Within one-shot HSE06 on r²SCAN+rVV10 orbitals and geometries, a free-standing (-101) slab of monoclinic (P21/c) HfO<sub>2</sub> with 8 cation layers (H<sub>2</sub>O adsorbed on both faces, 4 per 35 Å² on each) (remark: not checked against measurements; some molecules are loosely bound and turn easily; sensitive to the arrangement of H; the k-mesh can miss a band edge) is found to have an electron affinity from the bulk CBM, averaged over both surfaces of 1.08 eV.
a free-standing (001) slab of monoclinic (P21/c) Hf<sub>0.5</sub>Zr<sub>0.5</sub>O<sub>2</sub> with 6 cation layers (alternating Hf and Zr planes, 1 H<sub>2</sub>O adsorbed per 27 Å² cell on each surface) was studied in r²SCAN+rVV10 (remark: not checked against measurements; sensitive to the arrangement of H; the k-mesh can miss a band edge), where its electron affinity χ referenced to the bulk CBM on the side with the higher vacuum level equals 2.81 eV and its electron affinity χ of the lower-E<sub>vac</sub> face, referenced to the bulk conduction band minimum equals 2.71 eV.
the 10-cation-layer rutile (P42/mnm) TiO<sub>2</sub>(001) slab in vacuum (2×2 slab model with a 84 Å² cross section, 4 NH<sub>3</sub> added to each of its two faces) was studied in one-shot HSE06 on r²SCAN+rVV10 orbitals and geometries (remark: not checked against measurements; sensitive to the arrangement of H; one-shot gaps come out too wide in this compound; the k-mesh can miss a band edge), where its electron affinity from the bulk CBM, averaged over both surfaces equals 0.84 eV.
Within r²SCAN+rVV10, a free-standing (110) film of 6 cation layers cut from α-PbO2-type (Pbcn) SnO2 (indexed on a 4.7 × 5.7 × 5.2 Å cell, bare) (remark: not checked against measurements; the k-mesh can miss a band edge) is found to have an electron affinity from the bulk CBM, averaged over both surfaces of 5.81 eV.